Computed values

Task: estimate the PBEsol result for BiS2 (bismuth disulfide) (C2/m, No. 12) (uniaxially strained by -1.6% along [100]).
Answer: average volume per atom 23.1 A^3/atom

Task: estimate the r²SCAN+D3(BJ) result for ordered Cd0.5Zn0.5S0.5Se0.5 (P3m1, No. 156).
Answer: hole effective mass (harmonic mean over directions) 0.362 m_e